{"compound": "the gas-phase ion-pair formation e⁻ + SiCl3(OPh) → SiCl3⁻ + OPh⁺ + e⁻", "method": "B2GP-PLYP-D3(BJ)//ωB97X-D3(BJ)", "remark": "not checked against measurements", "thermochemical threshold Eth(0 K) [eV]": 9.92}
{"compound": "amorphous SiO2 with 4.1 OH/nm²", "system": "reaction [C2H2N3]* + Mo(CO)6 → [C2H2N3]Mo(CO)5* + CO at a full inhibitor layer of 1,2,4-triazole (bound by triazole + OH* → C2H2N3* + H2O; 3.4 per nm²), 1.45 nm² supercell, gas pressure 10 Pa", "method": "transition-state theory on HSE06-D3(BJ)//r2SCAN+rVV10", "remark": "not checked against measurements; an unconfirmed saddle; one patch of a glass that a learned potential made; the slab has a lower form; with estimated vibrations", "Arrhenius activation energy of the reaction from the adsorbed state at 250 °C [eV]": 1.45, "log k (base 10, k in s⁻¹) for the surface reaction from the adsorbed state at 250 °C": -1.0, "log10 of the rate constant of the reverse reaction in s⁻¹ at 250 °C": 4.2, "log10 of the reactive sticking probability at 250 °C": -12.4}
{"compound": "gas-phase reaction Al(acac)Cl2 → Al(CH3)Cl2 + CH3C(O)CHCO", "system": "acac: acetylacetonate", "method": "ωB97M-V//PBE0-D3(BJ)", "remark": "this method missed its lab check on main-group barriers; the saddle lies below the separated products; a bond opens before this saddle, over an unknown barrier", "ΔH‡(298 K), single step [kJ/mol]": 285.2}
{"compound": "pair of neutral N and V atoms in vacuum", "system": "lowest potential curve found, separated-atom asymptote set to zero", "method": "scalar-relativistic ωB97M-V", "remark": "not checked against measurements", "E_int at R = 0.1 Å [eV]": 11621.3, "E_int at R = 0.125 Å [eV]": 8129.5, "E_int at R = 0.15 Å [eV]": 5957.9, "E_int at R = 0.2 Å [eV]": 3454.4, "E_int at R = 0.25 Å [eV]": 2145.3, "E_int at R = 0.3 Å [eV]": 1413.6}
{"compound": "a-Si3N4 with 4.3 NH2/nm² and 4.3 NH/nm²", "system": "H2O adsorbed on a full inhibitor layer of methanesulfonic acid (bound by MeSO3H + NH2* → CH3SO3* + NH3; 3.4 per nm²), 1.16 nm² supercell, gas pressure 10 Pa", "method": "transition-state theory on optB88-vdW//r2SCAN+rVV10", "remark": "r2SCAN+rVV10 missed its lab check on layers' densities and losses; one patch of a glass that a learned potential made; the slab has a lower form", "log₁₀ of the equilibrium fractional surface coverage of the undissociated molecule at 250 °C, reactions excluded": -6.0}
{"compound": "AlZr", "space_group": "Cmcm", "system": "random distribution of Al on the Zr sublattice, c = 6.2/100 per lattice site, or 12% relative to Zr sites only, static ions, directional average", "method": "PBEsol + Kubo-Greenwood", "remark": "not checked against measurements", "ρ0 [micro-ohm cm]": 140, "residual resistivity per unit defect concentration [μΩ cm per % of sites]": 22}
{"compound": "regular indium-oxygen bond near the interface of amorphous HfO2 on amorphous In3GaZn2O8", "system": "2.3 Å into the amorphous In3GaZn2O8 from interface 1, total charge 0, reaction: In-O + H2 → In-H + H-O", "method": "HISS", "remark": "one path at one site in one model; the bonds that change differ from those named; not checked against measurements", "IS energy referenced to the separated reactants, neutral site and gas-phase H2 [eV]": 0.46, "relative energy of the transition state (zero: separated neutral site and H2 gas molecule) [eV]": 1.59, "ΔEFS vs. neutral site + H2(g) [eV]": 1.19}
{"compound": "reaction Me-amd* → CH3CNCH3* + CH3N* on Ru/Si-terminated CsCl-type RuSi(110)", "system": "Me-amd: N,N'-dimethylacetamidinate", "method": "harmonic transition-state theory on optB88-vdW//rev-vdW-DF2", "remark": "the same calculation in rev-vdW-DF2 missed its lab check on barriers", "decadic logarithm of the forward rate coefficient in s⁻¹ at 200 °C": -0.9, "decadic logarithm of the forward rate coefficient in s⁻¹ at 300 °C": 1.4, "decadic logarithm of the forward rate coefficient in s⁻¹ at 400 °C": 3.1, "log10(k_rev/s⁻¹) at 300 °C, per site at unit coverages": -0.3}
{"compound": "amorphous 4:2:3 indium-gallium-zinc oxide", "system": "H atom (neighbours Ga at 1.59 Å (which has 3 O); nearest O at 2.42 and 2.50 Å) at an O vacancy holding two H (charge +2; as one H on metal and a hydroxyl; the missing O was bonded to 2 In and 2 Ga; nearest metals Ga at 1.8 Å, Ga at 2.2 Å, In at 2.4 Å, In at 2.5 Å and Zn at 3.5 Å)", "method": "LAK on r2SCAN geometries", "remark": "such values missed their lab check, which had only other elements; a learned potential made the glass", "NQCC C_Q for ²H [MHz]": 0.070, "η (EFG)": 0.05}
{"compound": "Al7BN8", "space_group": "Cm", "system": "vanadium (V, which isn't a vacancy) on Al's site, an ordered alloy, on the 4b site with 4 N neighbours at a mean 1.90 Å", "method": "r²SCAN", "V site-projected magnetic moment inside the PAW augmentation sphere, defect charge 0 [μ_B]": 1.78, "V site-projected magnetic moment inside the PAW augmentation sphere, defect charge -1 [μ_B]": 2.14, "V site-projected magnetic moment inside the PAW augmentation sphere, defect charge -2 [μ_B]": 1.86}
{"compound": "pair of neutral K and Sr atoms in vacuum", "system": "lowest potential curve found, separated-atom asymptote set to zero", "method": "scalar-relativistic ωB97M-V", "remark": "not checked against measurements", "E_int at R = 2 Å [eV]": 6.713, "E_int at R = 2.2 Å [eV]": 4.201, "E_int at R = 2.4 Å [eV]": 2.849, "E_int at R = 2.6 Å [eV]": 2.065, "E_int at R = 2.8 Å [eV]": 1.453, "E_int at R = 3 Å [eV]": 0.945}
{"compound": "gaseous CF3CH2I", "system": "name: 1,1,1-trifluoro-2-iodoethane", "method": "ωB97M-V//ωB97X-D3(BJ)", "vertical ionization potential [eV]": 9.84, "adiabatic ionization potential [eV]": 9.75}
{"compound": "periclase (magnesia)", "system": "point defect N_i, charge state -1, free-carrier scattering neglected", "method": "PBEsol (partly with r2SCAN force constants) + T-matrix and Boltzmann transport", "remark": "the same calculation in r2SCAN missed its lab check on dopants that give free carriers; the defect's scattering is probably a little low; rough, as an atom is too loosely held to be harmonic", "concentration of defects at which the phonon thermal conductivity at 300 K falls by 10% [cm^-3]": 1.2e+19, "concentration of defects at which the phonon thermal conductivity at 300 K falls by 50% [cm^-3]": 1.6e+20}
{"compound": "NiSi", "space_group": "Pnma", "system": "randomly placed Pt atoms on Ni sites, 6.2 per 100 lattice sites, or 12% of the Ni sites", "method": "GGA-PBEsol", "shortest Pt–Pt distance [angstrom]": 2.75, "smallest separation between any platinum atom and its nearest nickel neighbour [angstrom]": 2.64, "smallest separation between any platinum atom and its nearest silicon neighbour [angstrom]": 2.32, "shortest Ni–Ni distance [angstrom]": 2.61, "smallest separation between any nickel atom and its nearest silicon neighbour [angstrom]": 2.23, "shortest Si–Si distance [angstrom]": 2.54}
{"compound": "SiO2 on 3C-SiC(001)", "system": "mean line of the regular Si atoms inside the amorphous SiO2 in a stack", "method": "HSE06 ΔSCF", "remark": "one small model of the interface; includes this model's interface dipole", "core-level Si 2p binding energy (from the valence band maximum of 3C-SiC, calibrated to one measured line) [eV]": 101.64}
{"compound": "Si in place of Hf at the 180° domain wall on (010) in polar orthorhombic (Pca21) HfO2", "system": "with the tetragonal pattern kept and the polar layers in register, charge 0, defect at (0, 0, 0) of the non-polar parent's cell, one defect per 53 Å² of wall", "method": "r2SCAN on r2SCAN+rVV10 geometries", "remark": "not checked against measurements", "absolute energy difference between the two domains [eV]": 0.000}